First-principles data

Within RPBE//rev-vdW-DF2, the reaction BH3* → BH2* + H* on Ru(0001) precovered with 6.9 Cl per nm² (1.02 nm² cell) (remark: not checked against measurements) is found to have a surface reaction energy ΔE, each adsorbate in its own cell of -0.25 eV.

the surface reaction CH₂OH_ads → HCHO_ads + H_ads on single-crystal Ir(100) was studied in optB88-vdW//rev-vdW-DF2 (remark: not checked against measurements), where its surface reaction energy ΔE, each adsorbate in its own cell equals -0.26 eV.

Within r²SCAN+rVV10//rev-vdW-DF2, the bond-breaking step CH₃OH* → CH₂OH* + hydrogen adatom on rhodium (211) with a preadsorbed CH₂CHCH₂ density of 2.8 nm⁻² (periodic surface cell of 1.07 square nanometres) (remark: not checked against measurements; the slab's lower magnetic state isn't used) is found to have a surface reaction energy ΔE, each adsorbate in its own cell of -0.13 eV.

the reaction Cu(hfac)(cod)* → Cu(CF3C(O)CC(CF3)O)(cod)* + H* on Al/Cu-terminated η2-CuAl(001) (axes b < c < a) (cod: 1,5-cyclooctadiene, hfac: hexafluoroacetylacetonate) was studied in rev-vdW-DF2 (remark: this method puts whole depositions too far uphill; an adsorbed state has a lower form, perhaps behind a barrier), where its surface reaction energy ΔE, each adsorbate in its own cell equals 0.80 eV.

The reaction SnCl4(g) + H* → SnCl3* + HCl(g) (exchange with a surface group; the two bonds swap partners) at a surface Ge atom on hydrogen-terminated Ge(001)-2×1 surface (2.56 nm² simulation cell) was studied in ωB97M-V//r²SCAN+rVV10 (remark: not checked against measurements), where its ΔE_rxn from the separated reactants to the separated products equals -0.61 eV.

Within RPBE//rev-vdW-DF2, the reaction CH2CHCHCO* → CH2CCHCO* + H* on Al/Ru-terminated RuAl(110) (remark: not checked against measurements) is found to have a surface reaction energy ΔE, each adsorbate in its own cell of 0.05 eV.

the surface reaction CH₃N(CH₃)CHCH₂(a) → N(CH₃)₂(a) + CH₂CH(a) on NiSi(010) terminated by both Ni and Si atoms (cell with b < a < c) was studied in r²SCAN+rVV10//rev-vdW-DF2 (remark: not checked against measurements), where its surface reaction energy ΔE, each adsorbate in its own cell equals -0.45 eV.

Within RPBE//rev-vdW-DF2, the reaction Si3H8* → SiH3SiHSiH3* + H* on Si-terminated CoSi2(111) precovered with 1.3 iPr-amd per nm² (1.49 nm² cell, iPr-amd: N,N'-diisopropylacetamidinate) (remark: not checked against measurements; an adsorbed state may be short-lived) is found to have a surface reaction energy ΔE, each adsorbate in its own cell of 0.47 eV.

the bond-breaking step NH₃* → NH₂* + hydrogen adatom on molybdenum (321) with a preadsorbed N(CH₃)₂ density of 3.6 nm⁻² (periodic surface cell of 1.11 square nanometres) was studied in RPBE//rev-vdW-DF2 (remark: not checked against measurements), where its surface reaction energy ΔE, each adsorbate in its own cell equals -1.15 eV.

Within r²SCAN on r²SCAN+rVV10 geometries, the reaction Ge-S + H2S → Ge-SH + H-S of one molecule with one Ge-S bond in GeS₂ (amorphous) (one representative site, d(Ge–S) = 2.22 Å, ∠Ge–S–Ge = 106°, attacked Ge bound to 4 S, leaving S to 2 Ge) (remark: the same calculation in r2SCAN+rVV10 missed its lab check on reaction energies; a learned potential made the glass) is found to have a ΔE_rxn (vs. free molecule + empty glass, negative = favourable) of 0.48 eV.

The reaction In-O + NH3 → In-NH2 + H-O of one molecule with one In-O bond in In₂O₃ (amorphous) (averaged over 3 representative bonds) was studied in r²SCAN+rVV10 (remark: this method missed its lab check on reaction energies; a learned potential made the glass; the search is unsure in glasses with a metal; at some sites the attacked bond doesn't fully break; at some sites it includes a lasting rearrangement of the glass), where its ΔE_rxn (vs. free molecule + empty glass, negative = favourable) equals 1.72 eV.

Within RPBE//rev-vdW-DF2, the reaction Mo(cyclo[CCHCHCHCH])(Cp)* → Mo(Cp)* + cyclo[CCHCHCHCH]* on Si-terminated Mo5Si3(110) (remark: this method puts whole depositions too far uphill) is found to have a surface reaction energy ΔE, each adsorbate in its own cell of -0.11 eV.